DFT results

Q: What does HSE06 on r2SCAN+rVV10 geometries give for a free-standing (111) film of 2 cation layers cut from polar orthorhombic (Pca21) Hf0.5Zr0.5O2 (polar axis c, Hf and Zr in alternate planes, with 4 H2O taken up on each face and 1 × (H⁺ taken off on the positive face and H⁺ added on the negative face) per 45 Å² cell) (remark: not checked against measurements; some molecules are loosely bound and turn easily; sensitive to the arrangement of H)?
A: The electron potential energy in vacuum outside the positive polar surface minus that outside the negative one is 0.80 eV.